Calculated properties

| crystal | space group | case | functional | remark | formation energy from the elements [eV per atom] |
|---|---|---|---|---|---|
| Ta2VW3 | P4/mmm | - | rVV10 | doubtful: it includes the strain energy of another functional's geometry | -0.04 |
| Tl2TeO4 | I4/mmm | - | SevenNet-0 (machine-learned potential) | doubtful: it relaxed to a cell whose proportions differ from the given one's by over 8% | -0.90 |
| Ba2Au6AlTl5 | Pm | - | PET-MAD-S 1.6 (machine-learned potential) | - | -0.40 |
| YAlTa2O8 | I-4 | - | TPSS | doubtful: it includes the strain energy of another functional's geometry | -3.03 |
| BaMn2PSb | I4mm | spins ferromagnetic | DFT-LDA | doubtful: it includes the strain energy of another functional's geometry | -0.50 |
| Ca4CuO5 | I4/m | - | GGA-PBEsol | - | -2.49 |
| B2AsSb | R3m | - | r2SCAN meta-GGA | - | 0.17 |
| CaLaY2Te4 | P2/m | - | PET-OMAD-S (machine-learned potential) | - | -1.46 |
| Sn5Se6 | R-3m | - | rev-vdW-DF2 | - | -0.43 |
| BaSiSe3 | C2/m | - | GGA-PBEsol | - | -1.13 |
| CdGePSb | P1 | ordering with P1 symmetry, 58% of pairs unlike | GGA-PBEsol | - | 0.03 |
| TaV2Ni6Cd3 | Cmmm | - | PET-OMat-S (machine-learned potential) | - | -0.06 |
| RbAuH2S2 | Pm | - | rev-vdW-DF2 | - | -0.39 |
| AlTa2W8 | C2/m | - | PET-MAD-S 1.6 (machine-learned potential) | - | -0.01 |
| Au3Cu2 | R-3m | - | SevenNet-l3i5 (machine-learned potential) | - | 0.01 |
| Ga2Al4Sb5As | Cm | - | r2SCAN meta-GGA | - | -0.28 |
| tantalum digermanide (TaGe2) | Pnma | - | GGA-PBEsol | - | -0.24 |
| HfSnO4 | I-4m2 | - | HSE06 hybrid DFT | doubtful: it includes the strain energy of another functional's geometry | -2.69 |
| Cs2TlRhCl6 | Fm-3m | - | DFT-LDA | - | -1.49 |
| LuInS3 | Cmc21 | - | optB88-vdW | doubtful: it includes the strain energy of another functional's geometry | -1.50 |
| UNi2B2C | I4/mmm | - | r2SCAN meta-GGA | - | -0.46 |
| Ag2SbInTe4 | C2 | - | r2SCAN meta-GGA | - | -0.15 |
| ordered KTa0.25Nb0.75N2 | P-4 | - | GGA-PBEsol | - | -0.92 |
| Au3Hg2In3Se8 | P-4 | - | GGA-PBEsol | - | -0.24 |
| Rb2NaNbO4 | I-42m | - | r2SCAN meta-GGA | - | -2.33 |
| Sc3CoGa3Ge2 | P-62m | - | r2SCAN meta-GGA | - | -0.72 |
| InGa3PNBi2 | Pmm2 | - | PET-OMAD-S (machine-learned potential) | - | -0.03 |
| La2Ni4RhB4 | Fmmm | - | mBEEF | doubtful: it includes the strain energy of another functional's geometry | -0.41 |
| LaY3Zn3Ga | R-3m | ordering with R-3m symmetry, 50% of pairs unlike | r2SCAN+rVV10+SOC | doubtful: it includes the strain energy of another functional's geometry | -0.45 |
| Zr2FeIn | P4/mmm | - | GGA-PBEsol | - | -0.27 |
| MgHg2Be2Te5 | Imm2 | - | HSE06 hybrid DFT | - | -0.45 |
| ordered Au2Sn0.5Ge0.5Sb | Imma | ordering with Imma symmetry, 62% of pairs unlike | GGA-PBEsol | - | -0.04 |